According to HSE, Chevrel-phase Mo6NaSe8 has a DOS near EF (about ±0.4 eV) of 0.347 states/eV per atom. At the rVV10 level, a neutral V_As center (next to 4 Al) in orthorhombic Al3As2InP2 (#38) (32-atom cell) shows a net spin magnetization integrated over the cell of 0.999 μ_B and a maximum site-projected spin moment of 0.063 μ_B.